CaInN, (100) film, about 11 Å thick (on the ordered crystal's own axes) by HSE (remark: doubtful) → electron work function 3.01 eV
IrNi in R-3m, (10-10) surface, 6.1 Å film by rev-vdW-DF2 → electron work function 5.32 eV
Nb₂WCrC₂ in P4mm, (1 1 0) facet, 4.4 Å film by HSE → electron work function 4.18 eV
Sc4IrCo2 in R-3m, (10-11) surface, 11.2 Å film by vdW-DF-cx → electron work function 2.38 eV
TiTa₂Nb₂ in C2/m, (1 1 0) facet, 4.3 Å film by HISS → electron work function 4.01 eV
Ni4Cu3 in I4/mmm, (100) surface, 6.2 Å film by r²SCAN → electron work function 4.47 eV
Ru₆Pt in C2/m, (1 0 0) facet, 13.3 Å film by r²SCAN → electron work function 4.67 eV
ZrV4Ru5 in P4/mmm, (110) surface, 4.2 Å film by GGA-PBEsol → electron work function 4.50 eV